Q: What does HSE06 on r²SCAN geometries give for an O atom (bonded to 1 In, 2 Ga and 1 Zn; to 2 Ga and 1 Zn without the defect; 3.83 Å from the defect) at an O vacancy holding one H (charge -1; as H on metal; the missing O was bonded to 2 In, 1 Ga and 1 Zn; nearest metals In at 1.3 Å, In at 2.1 Å, Ga at 2.3 Å, Zn at 2.7 Å and Ga at 3.4 Å) in InGaZnO4 (amorphous, quench rate = 3 K/ps) (remark: such values missed their lab check; a learned potential made the glass; metals trap two of the electrons, and in HSE06 such forms are almost never as stable as charge +1)?
A: The ¹⁷O quadrupole coupling constant (C_Q) is -4.07 MHz.